First-principles data

We ran PW6B95-D3(BJ)//ωB97X-D3(BJ) on the gas-phase reaction NbF$_5$ + HBr → NbBrF$_4$ + HF (remark: the same calculation in ωB97M-V missed its lab check on transition metals' reaction enthalpies) and found that its molar reaction enthalpy Δ$_r$H at T = 298 K is 26.7 kJ mol⁻¹. When the homogeneous gas reaction RhCl(CO)$_2$ + GeH$_2$ → Rh(GeH$_2$Cl)(CO)$_2$ (bond insertion) is calculated with ωB97M-V//ωB97X-D3(BJ) (remark: this method missed its lab check on transition metals' reaction enthalpies; the bond is only partly broken in the product), the molar reaction enthalpy Δ$_r$H at T = 298 K is -242.4 kJ mol⁻¹, the ΔG$_{rxn}$ (100 °C, 1 bar) is -179.5 kJ mol⁻¹, the ΔG$_{rxn}$ (200 °C, 1 bar) is -162.4 kJ mol⁻¹, the ΔG$_{rxn}$ (300 °C, 1 bar) is -145.3 kJ mol⁻¹ and the ΔG$_{rxn}$ (400 °C, 1 bar) is -128.3 kJ mol⁻¹. When the gas-phase silylation Hf(N(CH3)2)3Cp + Si2H6 → Hf(N(CH3)2)2(SiH3)Cp + SiH3N(CH3)2 is calculated with PBE0-D3(BJ)//ωB97X-D3(BJ) (remark: not checked against measurements), the molar reaction enthalpy Δ$_r$H at T = 298 K is 24.7 kJ mol⁻¹. We ran CCSD(T)//ωB97X-D3(BJ) on the gas-phase protolysis BBr2NH2 + NH3 → BBr(NH2)2 + HBr and found that its molar reaction enthalpy Δ$_r$H at T = 298 K is -23.8 kJ mol⁻¹. We ran ωB97M-V//ωB97X-D3(BJ) on the homogeneous gas reaction in which TaH$_3$Br$_2$ and AlH$_3$ swap ligands to yield TaH$_4$Br and AlH$_2$Br (remark: not checked against measurements) and found that its molar reaction enthalpy Δ$_r$H at T = 298 K is 37.4 kJ mol⁻¹, its ΔG$_{rxn}$ (100 °C, 1 bar) is 30.4 kJ mol⁻¹, its ΔG$_{rxn}$ (200 °C, 1 bar) is 28.2 kJ mol⁻¹, its ΔG$_{rxn}$ (300 °C, 1 bar) is 25.8 kJ mol⁻¹ and its ΔG$_{rxn}$ (400 °C, 1 bar) is 23.3 kJ mol⁻¹. We ran ωB97M-V//ωB97X-D3(BJ) on Ru(CO)$_3$ + SiHCl$_3$ → RuH(SiCl$_3$)(CO)$_3$ (gas phase, oxidative addition) (remark: this method missed its lab check on transition metals' reaction enthalpies) and found that its molar reaction enthalpy Δ$_r$H at T = 298 K is -197.2 kJ mol⁻¹, its ΔG$_{rxn}$ (100 °C, 1 bar) is -129.9 kJ mol⁻¹, its ΔG$_{rxn}$ (200 °C, 1 bar) is -111.2 kJ mol⁻¹, its ΔG$_{rxn}$ (300 °C, 1 bar) is -92.5 kJ mol⁻¹ and its ΔG$_{rxn}$ (400 °C, 1 bar) is -74.0 kJ mol⁻¹. We ran r2SCAN-D4//ωB97X-D3(BJ) on the homogeneous gas reaction in which CrO$_2$Cl$_2$ and AlI$_3$ swap ligands to yield CrO$_2$ClI and AlClI$_2$ (remark: not checked against measurements) and found that its molar reaction enthalpy Δ$_r$H at T = 298 K is -21.3 kJ mol⁻¹. When the gas-phase ligand-exchange reaction RuCl2(CO)3 + Al(CH3)3 → Ru(CH3)Cl(CO)3 + Al(CH3)2Cl is calculated with PBE0-D3(BJ)//ωB97X-D3(BJ) (remark: not checked against measurements), the molar reaction enthalpy Δ$_r$H at T = 298 K is -83.9 kJ mol⁻¹.